Calculated properties

cubic BeO$_2$ [Pa$\bar{3}$, cubic]
functional: PBEsol
remark: doubtful
hole effective mass m$_h$* harmonically averaged over directions: 1.047 m_e

orthorhombic V$_2$MoO$_8$ [Cmm2, orthorhombic], +0.75% uniaxial strain along [100]
functional: PBEsol+U
hole effective mass m$_h$* harmonically averaged over directions: 1.937 m_e
E$_{strained}$ − E$_{unstrained}$: 0.571 meV per atom
tension-positive uniaxial stress: 1.923 GPa

monoclinic MgBeZn$_4$S$_6$ [Cm, monoclinic], -1% uniaxial strain along [100]
functional: GW (G0W0@HSE06)
calculated smallest direct gap: 4.489 eV

orthorhombic In$_2$Al$_3$As$_4$Sb [Imm2, orthorhombic], on the lattice of Ga2Al3As4Sb
functional: r2SCAN
⟨d$_{NN}$⟩: 2.459 angstrom
mean distance between the indium site and the 4 closest atoms: 2.594 angstrom

tetragonal Pd$_2$AgCu$_3$ [I4/mmm, tetragonal]
functional: AM05
remark: doubtful: it includes the strain energy of another functional's geometry
formation energy per atom: -0.07 eV atom⁻¹

CaScAu [P-62m]
functional: PET-OMat-S (machine-learned potential)
remark: doubtful: it relaxed to a cell whose proportions differ from the given one's by over 8%; without LO-TO splitting
highest optical phonon frequency at Γ: 239 cm^-1

KRuO3 [R-3], +4.5% biaxial strain in the (0001) plane
functional: LDA
remark: doubtful: the average over energy may be far from the value at the Fermi level itself, and can even change the other way
density of states N(E) averaged over approximately E$_F$ ± 0.2 eV: 0.539 states/eV per atom

Cs3KPd2H4 [Amm2]
functional: PBEsol
remark: doubtful
static relative permittivity: 12.2